formula, space group, case, functional, result
Ni4Cu5Sn3, P3m1, "+1% (11-20) biaxial strain, out-of-plane dimension fixed", DFT-r2SCAN, average nearest-neighbor distance ⟨d_NN⟩ 2.572 angstrom; distance from copper to the closest atom in its first coordination shell 2.552 angstrom; maximum distance from Cu to its first-shell neighbors 2.985 angstrom
Fe2NiB3, R32, lattice parameters set to Fe2RuB3 values, DFT-r2SCAN, average nearest-neighbor distance ⟨d_NN⟩ 2.070 angstrom; Ni-site bond length averaged over the 6 nearest neighbours 2.101 angstrom
Lu2GeSe, R-3m, lattice parameters set to Lu2SiSe values, DFT-r2SCAN, average nearest-neighbor distance ⟨d_NN⟩ 2.815 angstrom; Ge-site bond length averaged over the 6 nearest neighbours 2.782 angstrom
pyrite-type GeN2, Pa-3, "ε = -3% along [111], all other strain components zero", DFT-HSE06, average nearest-neighbor distance ⟨d_NN⟩ 1.614 angstrom; distance from germanium to the closest atom in its first coordination shell 1.971 angstrom; maximum distance from Ge to its first-shell neighbors 1.990 angstrom
Sn6S5, C2/m, lattice parameters set to Pb6S5 values, DFT-PBEsol, average nearest-neighbor distance ⟨d_NN⟩ 2.732 angstrom; Sn-site bond length averaged over the 5 nearest neighbours 2.937 angstrom
Li7NbO6, R3, "+2% (11-20) biaxial strain, out-of-plane dimension fixed", DFT-r2SCAN, average nearest-neighbor distance ⟨d_NN⟩ 1.938 angstrom; distance from oxygen to the closest atom in its first coordination shell 1.877 angstrom; maximum distance from O to its first-shell neighbors 2.104 angstrom
CoPdSi2, Pmc21, lattice parameters set to PtPdSi2 values, DFT-r2SCAN, average nearest-neighbor distance ⟨d_NN⟩ 2.357 angstrom; Co-site bond length averaged over the 10 nearest neighbours 2.618 angstrom
CoPd3Pt3, R3m, lattice parameters set to CoPd3Ni3 values, DFT-r2SCAN, average nearest-neighbor distance ⟨d_NN⟩ 2.562 angstrom; Pt-site bond length averaged over the 12 nearest neighbours 2.620 angstrom
Ca2SnTe5, Cm, lattice parameters set to Ba2SnTe5 values, DFT-r2SCAN, average nearest-neighbor distance ⟨d_NN⟩ 2.904 angstrom; Ca-site bond length averaged over the 8 nearest neighbours 3.772 angstrom
A-type yttrium(III) oxide, P-3m1, "ε = -3% along [11-20], all other strain components zero", DFT-HSE06, average nearest-neighbor distance ⟨d_NN⟩ 2.232 angstrom; distance from oxygen to the closest atom in its first coordination shell 2.163 angstrom; maximum distance from O to its first-shell neighbors 2.573 angstrom
B20 NiSi, P213, +3% shear strain between [001] and [110], DFT-r2SCAN, average nearest-neighbor distance ⟨d_NN⟩ 2.335 angstrom; distance from nickel to the closest atom in its first coordination shell 2.315 angstrom; maximum distance from Ni to its first-shell neighbors 2.433 angstrom
PbCrF6, R-3m, lattice parameters set to PbRhF6 values, DFT-r2SCAN, average nearest-neighbor distance ⟨d_NN⟩ 1.948 angstrom; Cr-site bond length averaged over the 6 nearest neighbours 1.838 angstrom
Fe3Pd3Pt2, Pmmm, on the lattice of Fe3Pd3Ni2, DFT-PBEsol, average nearest-neighbor distance ⟨d_NN⟩ 2.559 angstrom; Pt-site bond length averaged over the 12 nearest neighbours 2.605 angstrom
Hf4SnS3Se7, P3m1, "ε = +1.6% along [1-100], all other strain components zero", HSE06+D3, average nearest-neighbor distance ⟨d_NN⟩ 2.619 angstrom; distance from sulfur to the closest atom in its first coordination shell 2.544 angstrom; maximum distance from S to its first-shell neighbors 2.604 angstrom
Mn3Al, P63/mmc, lattice parameters set to Mn3Ga values, DFT-PBEsol, average nearest-neighbor distance ⟨d_NN⟩ 2.441 angstrom; Al-site bond length averaged over the 12 nearest neighbours 2.544 angstrom
CrMoPt2Ni12, Cmmm, "+3% shear, axes [001] and [010]", DFT-PBEsol, average nearest-neighbor distance ⟨d_NN⟩ 2.461 angstrom; distance from chromium to the closest atom in its first coordination shell 2.480 angstrom; maximum distance from Cr to its first-shell neighbors 2.564 angstrom